First-principles data

With HSE06 hybrid DFT, we obtain for Sc2YAlN4 (space group P4mm) a calculated smallest direct gap of 1.044 eV.
Calculations on Mo2VReTe8 (space group Imm2, No. 44) (+2% equibiaxial strain in (010)) with GW (G0W0@r2SCAN) yield a calculated smallest direct gap of 0.973 eV.
Calculations on C8H19AlCl2N2 (space group P21, No. 4) with vdW-DF3-opt2 yield a calculated smallest direct gap of 3.938 eV.
With DSH, we obtain for PbGeIn2F10 (space group C2) a calculated smallest direct gap of 6.638 eV.